| Formula | Space group | Functional | Intensity reflection coefficient at 450 nm [%] | Intensity reflection coefficient at 550 nm [%] | Intensity reflection coefficient at 633 nm [%] | Intensity reflection coefficient at 650 nm [%] |
|---|---|---|---|---|---|---|
| La6Sb3P2Se | C2/m | r2SCAN+rVV10 | 36 | 31 | 32 | 33 |
| CaHfRu6B4 | Pmmm | r2SCAN meta-GGA | 44 | 44 | 53 | 53 |
| Ba2HfIrO6 | Fm-3m | r2SCAN meta-GGA | 18 | 16 | 13 | 13 |
| YAu3Al | P21/m | r2SCAN meta-GGA | 53 | 63 | 65 | 65 |
| CaYPtCu | Amm2 | r2SCAN meta-GGA | 47 | 50 | 58 | 59 |
| Zr4AlC2S | P-6m2 | r2SCAN meta-GGA | 43 | 42 | 45 | 46 |
| BaSrPd2As2 | P-3m1 | r2SCAN+rVV10 | 44 | 33 | 45 | 47 |
| Th2NiB10 | Pbam | r2SCAN meta-GGA | 36 | 33 | 47 | 48 |
| Sr3Pt2Ga9 | Immm | r2SCAN meta-GGA | 55 | 56 | 60 | 60 |
| Yb2Ga | Pnma | r2SCAN meta-GGA | 55 | 55 | 53 | 53 |
| Sc3Ir4Zn | R-3m | r2SCAN meta-GGA | 38 | 51 | 57 | 58 |
| Mg2TiIr2 | Cmmm | r2SCAN meta-GGA | 53 | 58 | 60 | 60 |
| Ca3Ga4Si2 | C2/m | r2SCAN meta-GGA | 51 | 47 | 47 | 47 |
| SnVSe2 | P-6m2 | r2SCAN meta-GGA | 42 | 45 | 49 | 49 |
| Sr6Sn2Ge | P-62m | r2SCAN meta-GGA | 38 | 53 | 52 | 53 |
| Ba3Au2Al7 | R-3m | r2SCAN meta-GGA | 57 | 58 | 60 | 61 |